rev-vdW-DF2 predicts that the reaction Sc(N(CH3)2)* → Sc(CH3NCH2)* + H* on Sc/Si-terminated ScSi(010) (axes c < a < b) (remark: the barrier may be too low, as DFT didn't follow the whole path) has a dTS(C-H), breaking bond of 1.63 Å, a transition-state imaginary-mode wavenumber with immobile slab atoms, sign dropped of 1050 cm-1, a net Bader charge of the adsorbate at the transition state of -0.23 e and a zero-point energy correction to the forward activation energy of -0.17 eV. r2SCAN with HSE06 band edges gives an Ag atom occupying a Ge lattice site (Ag_Ge) in hexagonal germanium dioxide (growth conditions chosen to minimise the dopant's formation energy, chemical potentials of 0 eV (Ag) and -3.08 eV (Ge) referenced to the elements) (remark: not checked against measurements) an E_form at the VBM (q = +1) of 3.77 eV, an E_form at the VBM (q = 0) of 5.56 eV, an E_form at the VBM (q = -1) of 8.04 eV, an E_form at the VBM (q = -2) of 12.32 eV and a formation energy with the Fermi level at midgap of 5.30 eV.